pristine InP(110), surface In atom (bonded to 3 P, and to Cl of the adsorbate; 0.3 Å below the adsorbate-free surface's top heavy atom) beside reacted HCl (split into Cl (on In) and H (on P)), adsorbed at a surface density of 0.68 × 10¹⁴ per cm² by r²SCAN+rVV10 (remark: other products may be lower) -> shortest bond length In-P 2.56 Å, longest bond length In-P 2.58 Å, bond length In-Cl (to the adsorbate) 2.42 Å